double perovskite La₂MgGeO₆, conduction electrons by HSE06 + SOC → absolute Seebeck coefficient S(T = 300 K) at doping level N = 1e+18 cm⁻³ -577 μV/K, absolute Seebeck coefficient S(T = 300 K) at doping level N = 1e+19 cm⁻³ -379 μV/K, absolute Seebeck coefficient S(T = 300 K) at doping level N = 1e+20 cm⁻³ -189 μV/K, absolute Seebeck coefficient S(T = 300 K) at doping level N = 1e+21 cm⁻³ -48 μV/K
Sn3As2Te2S4 (R-3m), holes by HSE06 + SOC → absolute Seebeck coefficient S(T = 300 K) at doping level N = 1e+21 cm⁻³ 35 μV/K